Simulation summary

[r2SCAN] NeIr4P12 (Im-3): net magnetic moment μ = 0.00 μB/atom